DFT results

Compound; Space group; System; Theory; Result
NbIrZn; P-62m; -; vdW-DF3-opt1; density of electronic states g(E) within roughly 0.4 eV on either side of the Fermi level 0.742 states/eV per atom
monoclinic BiAlTe3; P21/m, no. 11; (010) face, 12.4 Å thick layer; HISS+SOC; calculated minimum direct band gap 1.261 eV